At the rVV10 level, TiWSe2Te2 [P-6m2] shows a wavenumber of the lowest-lying optical phonon at the Brillouin zone centre (negative if imaginary) of 19.11 cm-1.

According to r2SCAN meta-GGA, Ti2AgCuGa2 [P-6m2] (at 12 GPa) has a wavenumber of the lowest-lying optical phonon at the Brillouin zone centre (negative if imaginary) of 79.39 cm-1.

At the HSE06 hybrid DFT level, RbBrF2 [R-3m] (-2.25% biaxial strain in the (0001) plane, other dimensions held) shows a wavenumber of the lowest-lying optical phonon at the Brillouin zone centre (negative if imaginary) of 74.90 cm-1.

According to B3LYP, MgLa2TiO6 [R-3] has a wavenumber of the lowest-lying optical phonon at the Brillouin zone centre (negative if imaginary) of -29.14 cm-1.